formula & space group & theory & absorption cross section per unit volume of a small sphere in water from 400 to 700 nm [μm²/μm³] & absorption cross section per unit volume of a small sphere in water from 700 to 1350 nm [μm²/μm³] \\
\hline
Ba2MgGa3 & Cm & DFT (r2SCAN) & 13 & 4.2 \\
LaPd2Zn5 & Immm & DFT (r2SCAN) & 24 & 2.7 \\
HfNiRuGa & F-43m & DFT (r2SCAN) & 11 & 6.5 \\
NdRuSi & P4/nmm & DFT (r2SCAN) & 16 & 7.4 \\
Nb2PdPt3 & Pmm2 & DFT (r2SCAN) & 9.7 & 4.2 \\
GdMn2Ge2 & I4/mmm & DFT (r2SCAN) & 12 & 5.3 \\
CaY2Zn9 & R-3m & DFT (r2SCAN) & 20 & 4.2 \\
NdFe4Al8 & I4/mmm & DFT (r2SCAN) & 14 & 5.5 \\
Ta3FeB7 & Cmcm & DFT (r2SCAN) & 14 & 3.5 \\
Fe2Zn & I4_1/amd & DFT (r2SCAN) & 18 & 4.5 \\
Pd2PtAgB & P4/mmm & DFT (r2SCAN) & 20 & 3.3 \\
La4GeAs2 & I-42d & r2SCAN+rVV10 & 14 & 6.9 \\
BaPrMn2O5 & P4/mmm & r2SCAN+U & 2.3 & 18 \\
ScHfRh4Si2 & Amm2 & DFT (r2SCAN) & 12 & 5.3 \\
La6PSe5 & C2/m & r2SCAN+rVV10 & 19 & 29 \\
Mg4CuZn & I422 & DFT (r2SCAN) & 9.2 & 1.4 \\
Pd3RhSe8 & R-3m & r2SCAN+rVV10 & 15 & 4.8 \\
Y2Cu2SnSi & P-6m2 & DFT (r2SCAN) & 21 & 4.3 \\
Sc4Fe7Ge6 & Im-3m & DFT (r2SCAN) & 16 & 5.3 \\
La2Ir2Al & Cmce & DFT (r2SCAN) & 13 & 5.8 \\
Mg3Ni2Ge & Fd-3m & DFT (r2SCAN) & 14 & 3.9 \\
Ta6ReTc & I4/mmm & DFT (r2SCAN) & 12 & 5.3 \\
PtCuGa & C2/m & DFT (r2SCAN) & 22 & 4.1 \\
LaScPt2Sn2 & P-3m1 & DFT (r2SCAN) & 16 & 7.2 \\
BaRh2Ga5 & Immm & DFT (r2SCAN) & 24 & 5.5 \\
Y3Sn7 & Cmmm & DFT (r2SCAN) & 13 & 3.7 \\
YPdZn4 & Cmcm & DFT (r2SCAN) & 22 & 3.0 \\
MgRhAu2 & P4/mmm & DFT (r2SCAN) & 18 & 5.4 \\
CaAlGe & P6_3/mmc & DFT (r2SCAN) & 12 & 2.1 \\
SrIn6Sn4 & P-6m2 & DFT (r2SCAN) & 8.5 & 2.7 \\
Ga7Sn6 & R-3m & DFT (r2SCAN) & 3.7 & 0.95 \\
AmN & Fm-3m & DFT (r2SCAN) & 14 & 15 \\